V$_5$Rh$_6$Ge (space group Immm, orthorhombic) by DFT-r2SCAN -> distance between the nearest vanadium and rhodium atoms 2.49 Å, distance between the nearest rhodium and germanium atoms 2.51 Å, nearest-neighbour spacing d(V–V) 2.62 Å
MnSnTe$_2$ (space group R$\bar{3}$m, rhombohedral) by r2SCAN+rVV10 -> distance between the nearest manganese and tellurium atoms 2.93 Å, distance between the nearest tin and tellurium atoms 3.15 Å
Ir2PtGe4 (space group C2/m) by DFT-r2SCAN -> distance between the nearest iridium and germanium atoms 2.37 Å, distance between the nearest platinum and germanium atoms 2.52 Å
LiFe$_2$Cl$_6$ (space group C2, monoclinic) by r2SCAN+U+rVV10 -> distance between the nearest iron and chlorine atoms 2.18 Å, distance between the nearest lithium and chlorine atoms 2.44 Å
C$_6$H$_6$Au$_2$N$_4$Sn (space group C2/c, monoclinic) by r2SCAN+rVV10 -> distance between the nearest carbon and hydrogen atoms 1.09 Å, distance between the nearest carbon and nitrogen atoms 1.16 Å, distance between the nearest gold and carbon atoms 1.97 Å, distance between the nearest tin and carbon atoms 2.11 Å
PdAu$_6$Ga (space group I4/mmm, tetragonal) by DFT-r2SCAN -> nearest-neighbour spacing d(Au–Au) 2.82 Å, distance between the nearest palladium and gallium atoms 2.82 Å
Pd$_6$Ge$_2$S (space group P$\bar{6}$2m, hexagonal) by DFT-r2SCAN -> distance between the nearest palladium and germanium atoms 2.47 Å, distance between the nearest palladium and sulfur atoms 2.55 Å
BaSe$_3$ (barium triselenide) (space group P2$_1$2$_1$2, orthorhombic) by r2SCAN+rVV10 -> nearest-neighbour spacing d(Se–Se) 2.39 Å, distance between the nearest barium and selenium atoms 3.34 Å
C$_{18}$H$_{12}$CrN$_3$O$_2$ (space group P$\bar{1}$, triclinic) by r2SCAN+rVV10 -> distance between the nearest hydrogen and carbon atoms 1.08 Å, distance between the nearest carbon and oxygen atoms 1.32 Å, distance between the nearest nitrogen and carbon atoms 1.32 Å, nearest-neighbour spacing d(C–C) 1.38 Å, distance between the nearest nitrogen and chromium atoms 1.53 Å
K2TlCuCl5 (space group P4/mmm, #123) by r2SCAN+rVV10 -> distance between the nearest copper and chlorine atoms 2.33 Å, distance between the nearest thallium and chlorine atoms 2.97 Å, distance between the nearest potassium and chlorine atoms 3.20 Å
NH$_4$NiWSe$_4$ (space group P1, triclinic) by r2SCAN+rVV10 -> distance between the nearest nitrogen and hydrogen atoms 1.03 Å, distance between the nearest nickel and selenium atoms 2.33 Å, distance between the nearest tungsten and selenium atoms 2.33 Å
Y$_3$Pd$_5$ (space group Cmcm, orthorhombic) by DFT-r2SCAN -> nearest-neighbour spacing d(Pd–Pd) 2.76 Å, distance between the nearest yttrium and palladium atoms 2.79 Å
Ta$_2$WZn (space group P4/mmm, tetragonal) by DFT-r2SCAN -> distance between the nearest tantalum and tungsten atoms 2.77 Å, distance between the nearest tantalum and zinc atoms 2.78 Å
Cs$_2$ZrBr$_4$F$_2$ (space group C2/m, monoclinic) by r2SCAN+rVV10 -> distance between the nearest zirconium and fluorine atoms 1.98 Å, distance between the nearest zirconium and bromine atoms 2.65 Å, distance between the nearest cesium and fluorine atoms 3.01 Å
Y$_4$Ni$_3$Al$_{16}$ (space group P4/mmm, tetragonal) by DFT-r2SCAN -> distance between the nearest nickel and aluminum atoms 2.37 Å, nearest-neighbour spacing d(Al–Al) 2.61 Å, distance between the nearest yttrium and aluminum atoms 3.00 Å
RbCd(NO$_2$)$_3$ (space group R3, rhombohedral) by DFT-r2SCAN -> distance between the nearest nitrogen and oxygen atoms 1.24 Å, distance between the nearest cadmium and oxygen atoms 2.43 Å, distance between the nearest rubidium and oxygen atoms 3.05 Å
ZnCoO3 (space group C2/c) by r2SCAN+U -> distance between the nearest cobalt and oxygen atoms 1.79 Å, distance between the nearest zinc and oxygen atoms 1.91 Å
YAl$_2$B$_{28}$ (space group P1, triclinic) by DFT-r2SCAN -> nearest-neighbour spacing d(B–B) 1.72 Å, distance between the nearest aluminum and boron atoms 2.02 Å, distance between the nearest yttrium and boron atoms 2.48 Å
LaCrF$_6$ (space group R$\bar{3}$m, rhombohedral) by r2SCAN+U -> distance between the nearest chromium and fluorine atoms 1.90 Å, distance between the nearest lanthanum and fluorine atoms 2.58 Å
MnIrPd6 (space group Fm-3m) by DFT-r2SCAN -> distance between the nearest iridium and palladium atoms 2.75 Å, distance between the nearest manganese and palladium atoms 2.75 Å
La4CuIn3 (space group P4/mmm) by DFT-r2SCAN -> distance between the nearest lanthanum and copper atoms 3.16 Å, distance between the nearest lanthanum and indium atoms 3.43 Å
YBi$_2$RuO$_8$ (space group Cmmm, orthorhombic) by DFT-r2SCAN -> distance between the nearest ruthenium and oxygen atoms 1.96 Å, distance between the nearest bismuth and oxygen atoms 2.17 Å, distance between the nearest yttrium and oxygen atoms 2.22 Å
Sm(IO$_3$)$_3$ (samarium iodate) (space group P2$_1$/c, monoclinic) by DFT-r2SCAN -> distance between the nearest iodine and oxygen atoms 1.79 Å, distance between the nearest samarium and oxygen atoms 2.31 Å
Ba$_6$Pd$_2$Ag (space group P$\bar{3}$1m, trigonal) by DFT-r2SCAN -> distance between the nearest barium and palladium atoms 3.18 Å, distance between the nearest barium and silver atoms 3.42 Å
C$_8$H$_6$Br$_2$HgN$_4$ (space group P2$_1$/c, monoclinic) by r2SCAN+rVV10 -> distance between the nearest carbon and hydrogen atoms 1.08 Å, distance between the nearest carbon and nitrogen atoms 1.33 Å, distance between the nearest mercury and bromine atoms 2.54 Å
CdFeSnO$_4$ (space group Imma, orthorhombic) by r2SCAN+U -> distance between the nearest tin and oxygen atoms 2.04 Å, distance between the nearest iron and oxygen atoms 2.12 Å, distance between the nearest cadmium and oxygen atoms 2.17 Å
Ta$_3$Ru$_5$ (space group Cmmm, orthorhombic) by DFT-r2SCAN -> distance between the nearest tantalum and ruthenium atoms 2.58 Å, nearest-neighbour spacing d(Ru–Ru) 2.71 Å
Sr$_2$Au$_3$Sn$_4$Bi (space group P$\bar{4}$m2, tetragonal) by DFT-r2SCAN -> distance between the nearest gold and tin atoms 2.66 Å, distance between the nearest tin and bismuth atoms 2.95 Å, distance between the nearest strontium and tin atoms 3.66 Å
SrPdCu2 (space group Pmmn) by DFT-r2SCAN -> nearest-neighbour spacing d(Cu–Cu) 2.51 Å, distance between the nearest palladium and copper atoms 2.53 Å, distance between the nearest strontium and copper atoms 3.03 Å
C$_{16}$H$_{15}$ClN$_2$OS (space group P$\bar{1}$, triclinic) by r2SCAN+rVV10 -> distance between the nearest carbon and chlorine atoms 1.73 Å
HfTa$_2$Al$_2$ (space group P4/mbm, tetragonal) by DFT-r2SCAN -> nearest-neighbour spacing d(Al–Al) 2.50 Å, distance between the nearest tantalum and aluminum atoms 2.68 Å, distance between the nearest hafnium and aluminum atoms 2.84 Å
Ba$_6$PdIn (space group C2/m, monoclinic) by r2SCAN+rVV10 -> distance between the nearest barium and palladium atoms 3.12 Å, distance between the nearest barium and indium atoms 3.48 Å